Calculations on hexagonal AuZn3 (space group P6_3/mmc, hexagonal) (on the lattice of PdZn3) with DFT (r2SCAN) yield a resistivity from phonons at 300 K (in the basal plane) of 4.749 μΩ cm, a resistivity from phonons at 300 K (along c) of 4.713 μΩ cm, an electron-phonon coupling constant λ of 0.297 and an electrons' mean free path at 300 K of 20.01 nm.